{"formula": "tetragonal GaTlSeTe", "sg": "P4mm, No. 99", "xc": "DFT-PBEsol", "density of states within about 0.2 eV of the Fermi level [states/eV per atom]": 0.410, "mean Fermi velocity [10⁵ m/s]": 6.483}
{"formula": "trigonal Se", "sg": "P3121", "xc": "DFT-PBE", "bulk modulus [GPa]": 11, "lab value": "bulk modulus = 9.1 GPa (hexagonal, 298 K)"}
{"formula": "monoclinic VLaS4", "sg": "P2/m, No. 10", "xc": "PBE+D3(BJ)", "mean distance from the S site to its first shell of neighbours [Å]": 2.293}
{"formula": "monoclinic InGaPBi", "sg": "Cm, No. 8", "xc": "DFT-r2SCAN", "theoretical band gap [eV]": 0.00}
{"formula": "monoclinic NiRu2TiSi4", "sg": "Pm, No. 6", "xc": "DFT-PBEsol", "energy of formation [eV per atom]": -0.57}
{"formula": "hexagonal Co5Y", "sg": "P6/mmm, No. 191", "case": "(0001) biaxial strain, ε_∥ = -1.5%, ε_⊥ = 0", "xc": "vdW-DF-C09", "theoretical band gap [eV]": 0.00}
{"formula": "rhombohedral NiCo3Si4", "sg": "R3, No. 146", "case": "under uniaxial strain of -4.5% in the [1-100] direction, other dimensions fixed", "xc": "PW91", "density of states within about 0.2 eV of the Fermi level [states/eV per atom]": 0.386}
{"formula": "Mo2S3Se", "case": "sheet, +0.75% uniaxial strain along the shortest lattice vector", "xc": "SCAN", "remark": "doubtful", "ionization potential [eV]": 5.76}
{"formula": "tetragonal Ni2FeGe", "sg": "P4/mmm, No. 123", "case": "(001) biaxial strain, ε_∥ = +2%, ε_⊥ = 0", "xc": "DFT-PBE", "remark": "not the ground state", "net moment [μB per atom]": 0.63}
{"formula": "Pd", "sg": "Fm-3m", "xc": "DFT (LDA)", "elastic constant C44 [GPa]": 85.86, "Poisson's ratio (Hill average)": 0.390, "longitudinal speed of sound in a polycrystal [km/s]": 4.965, "transverse speed of sound in a polycrystal [km/s]": 2.112, "elastic Debye temperature [K]": 294.4, "lab value": "C44 = 71.73 GPa (fcc, single crystal, 300 K, adiabatic), Poisson's ratio = 0.39 (296 K, annealed), longitudinal speed of sound = 4540 m/s (fcc, 293 K), transverse speed of sound = 1900 m/s (fcc), Debye temperature = 274 K (bulk value)"}
{"formula": "trigonal Sn4VS9Se", "sg": "P3m1, No. 156", "xc": "DFT-PBE", "density of states within about 0.4 eV of the Fermi level [states/eV per atom]": 0.189, "spin polarisation near the Fermi level [%]": 76.93, "largest spin moment on one atom [μB]": 1.565}
{"formula": "tetragonal Cd2SeTe", "sg": "P-4m2, No. 115", "xc": "DFT-PBEsol", "shear modulus (Hill average) [GPa]": 14.88, "Young's modulus (Hill average) [GPa]": 40.38, "energy relative to the P3m1 structure [meV/atom]": -5.71, "Poisson's ratio (Hill average)": 0.357, "longitudinal speed of sound in a polycrystal [km/s]": 3.394}
{"formula": "rhombohedral Al3InO6", "sg": "R3, No. 146", "xc": "DFT-PBEsol", "theoretical smallest direct gap [eV]": 3.495}
{"formula": "Sn2ZrHfS8", "case": "sheet", "xc": "DFT-r2SCAN", "electron affinity [eV]": 6.24}
{"formula": "trigonal Ti3TaSe8", "sg": "P-3m1, No. 164", "case": "(0001)-plane biaxial strain: +2.4%", "xc": "PBE+D3(BJ)", "lattice constant a [Å]": 3.556, "lattice constant c [Å]": 23.42, "density [g/cm³]": 6.191, "mean distance to the nearest neighbour [Å]": 2.571, "shortest distance from Ta to its first shell of neighbours [Å]": 2.616, "longest distance from Ta to its first shell of neighbours [Å]": 2.616}
{"formula": "trigonal CdPbTe2", "sg": "P3m1, No. 156", "case": "pressure: 1.5 GPa", "xc": "DFT-PBE", "hole mass (harmonic mean over directions) [m_e]": 0.384}